Hg2ZnTe3 [P3m1, #156], (11-20) facet, 9.0 Å slab
functional: r²SCAN+D3(BJ)-ATM
electron affinity: 3.98 eV

Au2Ga2Sb [P63/mmc], (0001) surface, 6.4 Å film
functional: HISS+SOC
work function: 4.34 eV

Sr2AlGeP [P21/m, #11], Bi dopant on a Ge site (BiGe), substitution level 1/8
functional: PBEsol
calculated energy of the lowest unoccupied state relative to the highest occupied state: 0.000 eV

ZrPt5As [P4/mmm, #123], Sn dopant on an As site (SnAs), substitution level 1/4
functional: rVV10
density of states within about 0.4 eV of the Fermi energy: 0.414 states/eV per atom

La3Te2S [P-3m1, #164], Br dopant on a Te site (BrTe), substitution level 1/8
functional: HSE06
density of states within about 0.4 eV of the Fermi energy: 0.517 states/eV per atom

CsTiTe2 [C2/c, #15]
functional: r2SCAN
bulk modulus: 12 GPa

CsPtF6 [R-3m, #166]
functional: vdW-DF3-opt2
calculated bandgap: 0.00 eV

Ni3Cu [R-3m], (11-20) surface, 4.9 Å film
functional: PBEsol
surface energy γ: 2.58 J/m^2

BaPd4Ge4 [I4/m, #87]
functional: MACE-MPA-0 (machine-learned potential)
average volume per atom: 20.1 A^3/atom

B8 AlP, As dopant on an Al site (AsAl), substitution level 1/18
functional: r2SCAN
a-axis length: 3.594 Å
length of lattice vector c: 5.745 Å
mean dopant-site bond length (CN = 6): 2.556 Å
relative variation of the volume per atom: 0.872 %

Be4Sn4P4BiSb3 [P1, #1]
functional: MACE-MPA-0 (machine-learned potential)
G_VRH: 28.15 GPa
polycrystalline Young's modulus (Hill): 72.62 GPa
max. Γ phonon freq. (computed cell): 544.2 cm⁻¹
mixing enthalpy with respect to Cc BeSnPBi and Cc BeSnPSb: 0.841 meV atom⁻¹
polycrystalline Poisson's ratio ν (Hill average): 0.290
longitudinal sound velocity v_l (polycrystalline): 4.263 km s⁻¹

Ta5Cu [C2/m, #12], (110) facet, 9.6 Å slab
functional: HSE12s
calculated bandgap: 0.00 eV

Nb3V8Ru [R3m, #160], Ta dopant on a Nb site (Ta_Nb) (next to 3 Nb, 1 Ru and 12 V), 16.7% Ta doping
functional: r²SCAN+SOC
density of states within about 0.4 eV of the Fermi energy: 0.783 states/eV per atom

Nb2TaMo5W [Cm, #8]
functional: r2SCAN
mass density: 11.63 g/cm3
average distance from each atom to its closest neighbor: 2.745 Å
b lattice parameter: 4.505 Å
length of lattice vector c: 5.312 Å
∠(a, c) of the conventional cell: 111.0 deg
mean separation ⟨d⟩ between tungsten and its 8 closest neighbors: 2.767 Å

PtPd3Ag2 [P21/m], (100) surface, 7.9 Å film
functional: PBEsol
work function: 5.28 eV

CaSn2S4 [Ama2, #40]
functional: HSE06
a-axis length: 9.649 Å
b lattice parameter: 10.16 Å
length of lattice vector c: 7.352 Å